{"compound": "thermal atomic layer deposition of NiSi on the Ni/Si-terminated (111) surface of NiSi by sequential exposure to Ni(tmeda)Cl2 and SiH2I2", "system": "doses: 10 Pa for 2 s then 100 Pa for 10 s, with 5 s purges, tmeda: tetramethylethylenediamine", "method": "a mean-field microkinetic model on optB88-vdW//rev-vdW-DF2 (worse than guessing on published processes)", "remark": "this model missed its lab check; growth from the precursor alone may be false; the model has no sink for the precursor's carbon, so any that stays limits growth; some by-products' volatility is assumed; self-limited growth; the amount may depend on the film's assumed reach", "net per-cycle Ni growth at 200 °C [atoms/nm²]": 11, "net per-cycle Si growth at 200 °C [atoms/nm²]": 11, "net per-cycle Ni growth at 300 °C [atoms/nm²]": 11, "net per-cycle Si growth at 300 °C [atoms/nm²]": 12, "net per-cycle Ni growth at 400 °C [atoms/nm²]": 13, "net per-cycle Si growth at 400 °C [atoms/nm²]": 17}